Simulation summary

When PbLi2Rb3Cl9 [P-3m1, #164] is calculated with r2SCAN+rVV10, the formation enthalpy is -1.82 eV atom⁻¹.

We ran r²SCAN on CaB8O15H4 [P21, #4] and found that its formation enthalpy is -2.36 eV atom⁻¹.